{"formula": "Pd8Zn2Se", "sg": "P4/mmm", "case": "neutral Pd-on-Se antisite, 44-atom cell", "xc": "BEEF-vdW", "DOS near E_F (about ±0.4 eV) [states/eV per atom]": 0.777}
{"formula": "intermetallic LiMoOsAl", "sg": "F-43m, cubic", "case": "substitutional In on the Al site, 1 in 8", "xc": "DFT-r2SCAN", "DOS near E_F (about ±0.4 eV) [states/eV per atom]": 0.183}